r2SCAN+rVV10 gives the reaction [C5H13O2Si]* + Mo(CO)6 → [C5H13O2Si]Mo(CO)5* + CO at a full inhibitor layer of trimethoxy(propyl)silane (bound by Si(nPr)(OMe)3 + H* → SiC5H13O2* + CH4O; 2.8 per nm²) on amorphous SiO₂ with 4.1 OH per 100 Å² of surface (1.45 nm² supercell) (remark: one patch of a glass that a learned potential made; the slab has a lower form) a reacting Mo-O distance at the transition state of 2.97 Å and a reacting Mo-C distance at the transition state of 3.04 Å.

r2SCAN+rVV10 gives the reaction MoCl5 → MoCl4* + Cl* at a full inhibitor layer of pyrrole (bound by pyrrole + OH* → C4H4N* + H2O; 2.7 per nm²) on amorphous Al2O3 with 7.2 OH per nm² (1.11 nm² cell) (remark: one patch of a glass that a learned potential made; the slab has a lower form) a reacting Mo-O distance at the transition state of 2.09 Å, a reacting Cl-Al distance at the transition state of 2.40 Å, a reacting Mo-Cl distance at the transition state of 2.63 Å and a reacting O-Al distance at the transition state of 2.47 Å.

r2SCAN+rVV10 predicts that the reaction [C5H7O2]* + Mo(MeCp)(CO)2(NO) → [C5H7O2]Mo(MeCp)(CO)(NO)* + CO (Mo(MeCp)(CO)2(NO) = dicarbonyl(methylcyclopentadienyl)(nitrosyl)molybdenum) at a full inhibitor layer of acetylacetone (enol) (bound by Hacac + NH2* → C5H7O2* + NH3; 3.4 per nm²), less one molecule per cell, on NH₂/NH-terminated amorphous Si₃N₄ (4.3 NH₂/nm², 4.3 NH/nm²) (1.16 nm² supercell) (remark: an unconfirmed saddle; one patch of a glass that a learned potential made; the slab has a lower form) has a reacting Mo-O distance at the transition state of 2.10 Å and a reacting Mo-C distance at the transition state of 2.21 Å.